{"formula": "In-Ga-Zn oxide (amorphous, 10:1:1 metal atomic ratio)", "case": "O atom (neighbours Zn at 1.86 Å (which has 4 O), In at 2.08 Å (6 O), In at 2.14 Å (4 O); 2.7 Å from the defect) at an O vacancy (charge 0; the missing O was bonded to 2 In, 1 Ga and 1 Zn; nearest metals In at 1.4 Å, Ga at 1.7 Å, In at 2.5 Å, Zn at 2.6 Å and In at 3.5 Å)", "xc": "DFT-r2SCAN", "remark": "not checked against measurements; a learned potential made the glass; with the core hole its sign may differ", "initial-state contribution to the O 1s binding energy shift from the average over O atoms in the defect-free film [eV]": -0.37, "initial-state O 1s core-level binding energy shift relative to the same atom in the defect-free structure [eV]": -0.50}
{"formula": "bare GaP(110) surface", "case": "etch step (*P)2(*PH)GaCl → the surface without it + GaCl(g) (GaCl leaving; once the site has reacted with 1 HCl), lateral cell area of 1.25 nm²", "xc": "rev-vdW-DF2//r2SCAN+rVV10", "remark": "not checked against measurements; it's only for a move to another site", "energy of reaction to the adsorbed products, desorption energy not included [eV]": 1.55}
{"formula": "carbon", "sg": "Fd-3m", "case": "Re_C, q = +1, 2 unpaired spins", "xc": "DFT-PBEsol", "remark": "from a small supercell, whose images affect the defect strongly", "Re–C interatomic distance (4 closest C neighbours) [Å]": 1.85, "radial force constant k_r between Re and each of its 4 nearest C neighbours [eV/Å²]": 36.0}
{"formula": "vapor-phase ligand metathesis of Ta(CH3)3Cl2 with SiCl(CH3)3 giving Ta(CH3)2Cl3 and Si(CH3)4", "xc": "PW6B95-D3(BJ)//ωB97X-D3(BJ)", "remark": "not checked against measurements", "enthalpy of the singlet transition state relative to the separated reactants at 298 K [kJ mol⁻¹]": 151.1}
{"formula": "amorphous HfO2 sandwiched between Ti3AlC(001) electrodes", "case": "interstitial H (4.0 Å into the electrode from the electrode's outer plane; nearest its centre are H at 0.0 Å, Ti at 2.0 Å and Al at 2.0 Å) in a stack", "xc": "PBEsol on r2SCAN geometries", "remark": "atoms' shifts narrowly missed their lab check; one small model of the interface; the stack's own moments are left out", "initial-state contribution to the defect-induced Ti 2p binding-energy shift ΔE_B, averaged over 2 atoms at a distance of 2.0 Å from the defect center [eV]": -0.02, "change in initial-state Al 2p binding energy caused by the defect at one atom 2.0 Å from its centre [eV]": 0.31, "change in initial-state Ti 2p binding energy caused by the defect at one atom 2.1 Å from its centre [eV]": -0.01, "change in initial-state Ti 2p binding energy caused by the defect at one atom 2.2 Å from its centre [eV]": -0.02, "change in initial-state Al 2p binding energy caused by the defect at one atom 2.4 Å from its centre [eV]": 0.15, "initial-state contribution to the defect-induced C 1s binding-energy shift ΔE_B, averaged over 3 atoms at a distance of 2.9 Å from the defect center [eV]": 0.02}
{"formula": "the reaction CH3CH(CH3)OH* → CH3CH(CH2)OH* + H* on Ru(0001) precovered with 1.9 (Cp) per nm²", "case": "1.59 nm² cell", "xc": "harmonic transition-state theory on r2SCAN+rVV10//rev-vdW-DF2", "remark": "the same calculation in rev-vdW-DF2 missed its lab check on clean surfaces' barriers; may be too fast, as any rise to the separated fragments isn't counted", "decadic logarithm of the forward rate coefficient in s⁻¹ at 200 °C": 6.6, "decadic logarithm of the forward rate coefficient in s⁻¹ at 300 °C": 7.6, "decadic logarithm of the forward rate coefficient in s⁻¹ at 400 °C": 8.3}
{"formula": "hydroxylated α-Al2O3(0001), with 15.3 bridging OH per nm²", "case": "reaction O-H* + MnCp2 → O-Mn(C5H5)* + CpH (first ligand exchange), 1.37 nm² cell", "xc": "r2SCAN+rVV10", "remark": "the saddle covers only a later part of the step", "zero-point energy correction to the activation energy from the adsorbed state [eV]": -0.22, "ΔE_ZPE of the TS with respect to the separated reactants [eV]": -0.14}
{"formula": "O interstitial in amorphous In-Ga-Zn-O (In:Ga:Zn = 4:1:1)", "case": "at a site where it rests at charge 0 as a peroxide ion, with O bonded to Zn at 2.08 Å, In at 2.16 Å, and O bonded to In at 2.18 Å, In at 2.31 Å, Zn at 2.36 Å", "xc": "HSE06 (relaxed in HSE06)", "remark": "a learned potential made the glass; not checked against measurements, and a related check on crystals missed; one site in one model", "effective correlation energy U_eff [eV]": -1.02}